We ran PET-MAD-S 1.6 (machine-learned potential) on the magnesium mercury zinc sulfide Mg₂HgZnS₄ (P4̄m2, tetragonal) and found that its formation enthalpy is -1.13 eV/atom.